With r2SCAN, we obtain for Ni substituting for Si (5-fold site) in GdCoSi3 (I4mm) (1 in 15) a ΔE_sub of 0.0 eV. With PBEsol, we obtain for TaWN (P3m1) (remark: without LO-TO splitting) an ω_max(Γ) of 531 cm^-1. With HSE03, we obtain for LiCuAg3Zn4 (Imm2) a computed VBM–CBM gap of 0.0 eV. Calculations on the Sn_As defect in In6P5As (Pm) (1-in-4 replacement) with r2SCAN (remark: doubtful) yield a ΔE_sub of 2.0 eV. Calculations on the Cu_Ru defect in RuRhNi2Al4 (P4/mmm) (1-in-4 replacement) with HSE06 yield a DOS near EF (about ±0.4 eV) of 0.318 states/eV per atom. With r2SCAN, we obtain for a (001) slab of Pt2NiCu3 (I41/amd) (5.5 Å thick film) (remark: doubtful: the cells may be in different spin or electronic states, so their differences needn't come from the stated change) a vacuum work function of 5.2 eV. Calculations on Hf4TaNb3N4 (I4mm) with SG4 yield a V/N of 14 Å3/atom. With HSE06, we obtain for a (11-20) slab of IrCo2 (P-6m2) (6.5 Å thick film) (remark: not the ground state; doubtful: the run may have ended in a false, metastable or unconverged electronic or spin state) an electron spin polarization in an energy window around EF of 9.33 % and a largest on-site spin moment of 2.322 μB. Calculations on a neutral H interstitial in PdBiTe (P213) (24-atom cell, from the pure elements) with PET-OMAD-S (machine-learned potential) yield an E_f of 0.4 eV. With r2SCAN, we obtain for the neutral V_Ga defect (5-fold site) in Ba2InGa3Ge4 (P-4m2) (cell size N_atoms = 30) an average nearest-neighbor outward relaxation at the defect site of 0.101 Å and a largest host-atom relaxation distance of 0.257 Å. With HSE06, we obtain for the Ge_Ga defect in a sheet of GaBNP (1-in-8 replacement) (remark: doubtful) a vacuum work function of 3.2 eV. With PBEsol, we obtain for the Cd_Ga defect in Sc2Ru4GaAl (P4/mmm) (1-in-4 replacement) a DOS near EF (about ±0.4 eV) of 0.996 states/eV per atom.